SnGeSe2 [Pmn21] (Pm order with 100% unlike pairs) was studied in PET-OMat-S (machine-learned potential) (remark: doubtful: it includes the strain energy of another functional's geometry), where its total energy with respect to the Pmc21-ordered phase equals 3.225 meV/atom.

Within PET-OMat-S (machine-learned potential), the platinum nickel silicide PtNiSi2 [P21/m] (Pm order with 50% unlike pairs) is found to have a total energy with respect to the Pmc21-ordered phase of -4.756 meV/atom.

the lead tin sulfide PbSnS2 [P21/m] was studied in rev-vdW-DF2, where its total energy with respect to the Pmc21-ordered phase equals 11.01 meV/atom.